DFT results

## tetragonal K2RbOBr (space group P4/mmm)
r²SCAN+rVV10 results
V_zz(Br): 1.94 ×10²¹ V/m²
η_Q(Br): 0.00
magnitude of the Br quadrupole coupling constant: 14.5 MHz
position of the highest-frequency peak in the bromine NQR spectrum: 7.25 MHz